compound & symmetry & theory & abs. cross section per particle volume (small sphere in water, 400–700 nm) [μm²/μm³] & abs. cross section per particle volume (small sphere in water, 700–1350 nm) [μm²/μm³] \\
\hline
RuV$_3$Ta$_2$ & R$\bar{3}$m & r2SCAN & 9.0 & 2.9 \\